Computed values

formula, symmetry, method, remark, result
Be on a CdS(000-1) substrate, -, DFT-r2SCAN, -, specific interfacial energy 0.734 J/m2
tetragonal SrS2(100) covered by rhombohedral SmSI(0001), -, r2SCAN+rVV10 with HSE06 band edges, 4f levels left out, valence band step from SrS2 to SmSI -2.01 eV; conduction band step from SrS2 to SmSI -1.21 eV
fcc Ag(100) contact to orthorhombic Ba2PdF6(100), -, r2SCAN+rVV10 with HSE06 band edges, this method failed a lab check: a barrier's change between two metals on one substrate, φBn 1.05 eV; φBp 2.98 eV
tetragonal AgAlS2(110) on cubic SrS(100), -, r2SCAN+rVV10, -, interface separation energy 0.467 J/m2; minimum distance across the interface d_min 2.32 Å; potential step due to the interface dipole 1.49 eV
cubic Ba2MgWO6(111) on rhombohedral Al4C3(0001), -, r2SCAN+rVV10, -, interface separation energy 1.05 J/m2; minimum distance across the interface d_min 1.96 Å; potential step due to the interface dipole -1.86 eV
"In0.125Al0.875N/Al0.25Ga0.75N heterostructure, coherently strained to (0001)-oriented GaN", -, HSE06 + SOC, this method failed a lab check: barrier for holes, valence band step from Al0.25Ga0.75N to In0.125Al0.875N -0.301 eV
ordered Ga0.5Al0.5P, #115, "HSE06 with spin-orbit coupling where it matters, over all directions", -, me* 0.45 m0
ErAs on a CdTe(110) substrate, -, DFT-r2SCAN, -, specific interfacial energy 0.588 J/m2
Bi(01-12)–1L phosphorene interface, -, r2SCAN+rVV10, -, unrelaxed work of adhesion 0.393 J/m2; interlayer spacing at the contact 3.33 Å; contact work function 4.09 eV; vacuum level (VL) shift due to the added sheet 0.347 eV
CuZn(110) on PbWO4(101) (scheelite structure), -, r2SCAN+rVV10 with HSE06 band edges, -, φBn 2.04 eV
tetragonal V3B2(100) on rhombohedral ZnSnF6(01-12), -, r2SCAN+rVV10, -, minimum distance across the interface d_min 1.94 Å; potential step due to the interface dipole -2.31 eV
fcc Al(111) on cubic HfO2(111), -, r2SCAN+rVV10, -, minimum distance across the interface d_min 1.90 Å; potential step due to the interface dipole 0.313 eV
Hf1 N5 Y4, #12, DFT-r2SCAN, -, bulk modulus 187 GPa
tetragonal Ti2N(210) on monoclinic SrAl4O7(100), -, r2SCAN+rVV10, -, minimum distance across the interface d_min 2.02 Å; potential step due to the interface dipole 3.00 eV
W(110) on rock salt-structured ZrN(001), -, r2SCAN+rVV10, -, work of interfacial separation per unit area 3.39 J/m2; Wad (capped at 2γ_metal) 3.39 J/m2; wetting angle 97.7 deg; metal–substrate distance 2.36 Å
Im-3m W(110) on C2/c LiTa3O8(110), -, r2SCAN+rVV10 with HSE06 band edges, this method failed a lab check: a barrier's change between two metals on one substrate, φBn 0.595 eV; φBp 4.31 eV